Calculated properties

[LAK on r2SCAN geometries] amorphous In-Ga oxide (In:Ga = 1:5), O atom (bonded to 1 In and 2 Ga; 3.16 Å from the defect) at interstitial H (charge +1; as a hydroxyl; nearest metals Ga at 2.4 Å, Ga at 2.5 Å, Ga at 2.9 Å, In at 3.0 Å and Ga at 3.1 Å) (remark: such values missed their lab check; a learned potential made the glass; includes a lasting rearrangement of the glass): quadrupole coupling C_Q of ¹⁷O = 4.37 MHz
[HSE06-D3(BJ)//r2SCAN+rVV10] Si(100)(2×1)-Br, one Br atop each dimer atom, etch step (*Si)2SiBr2 + F(g) → (*Si)SiBr2F + *Si• (F• breaking the Si-Si back bond; once the site has reacted with 1 Br2), 1.18 nm^2 surface supercell (remark: not checked against measurements; includes the strain of a crowded layer; one ligand starts as a bridge to another atom; other bonds change too): reaction energy (from the separated reactants to the product, at the best site found) = -4.40 eV
[HSE] antimonselite (diantimony triselenide), O_{i} center (remark: a lower state may be missing; this method missed its lab check): transition level above valence band (+2/0) = 0.38 eV, transition level below conduction band (+2/0) = 1.06 eV, transition level above valence band (0/-2) = 0.62 eV, transition level below conduction band (0/-2) = 0.82 eV
[GGA-PBEsol] Sn/Ir(100) (single adatom) (remark: the same calculation in r2SCAN+rVV10 missed its lab check on barriers): hopping diffusion barrier in the easiest direction = 0.741 eV
[LAK on r2SCAN geometries] amorphous indium-zinc oxide (2:1 In:Zn), O atom (bonded to 4 In at 2.07 to 2.40 Å), pristine, quenched model 5 (remark: such values missed their lab check; a learned potential made the glass): quadrupole coupling C_Q of ¹⁷O = -3.35 MHz
[PBEsol on HSE06 geometries] monoclinic hafnium(IV) oxide, nearest-neighbor Lu_{Hf}–S_{O} pair, charge 0, spin 1/2, on the O site with 3 Hf at a mean 2.08 Å, about C1 symmetry, nucleus: O with 3 Hf at 2.08 to 2.15 Å, 2.57 Å from the atom with the most spin (remark: this charge is never the stable one): isotropic ¹⁷O hyperfine coupling a = -5.55 MHz, axial ¹⁷O hyperfine coupling b (A∥ = a + 2b) = -5.98 MHz, quadrupole coupling eQVzz/h of ¹⁷O = -1.13 MHz, net spin on the atom (in its Voronoi cell) = 0.038 electrons
[CCSD(T)//ωB97X-D3(BJ)] gas-phase dissociative electron attachment e⁻ + AlBr3(thf) → AlBr2(thf)⁻ + Br, thf: tetrahydrofuran (remark: not checked against measurements): thermochemical threshold energy at 0 K = 3.06 eV
[r2SCAN+rVV10//rev-vdW-DF2] H2O adsorbed on Mo(110) precovered with 1.1 PhMe per nm², cell cross-section 1.75 nm^2 (remark: the same calculation in rev-vdW-DF2 missed its lab check on clean surfaces; the clean surface's cell may differ in width): change in adsorption energy from the clean surface (positive if weaker) = 0.07 eV